Computed values

compound; symmetry; theory; remark; result
B4As3P; P-43m; r²SCAN; -; "hole effective mass (harmonic mean over directions) 0.237 m0; Hill shear modulus 145.2 GPa; aggregate Young's modulus Y (VRH) 328.9 GPa; highest phonon frequency at q = 0 for the cell used in the calculation 758.5 cm^-1; mixing energy relative to BP and BAs in the F-43m structure 11.50 meV/atom; VRH Poisson's ratio 0.133"
CsGeSe3; P-1; r²SCAN; doubtful; hole effective mass (harmonic mean over directions) 1.716 m0